DFT results

1. Nb5B6 (Cmmm), dilute Ba solute: r2SCAN heat of solution of Ba on Nb's site 7.84 eV, heat of solution of Ba on Nb's site at saturation 7.84 eV, change of volume by one atom of Ba on Nb's site 12.1 Å³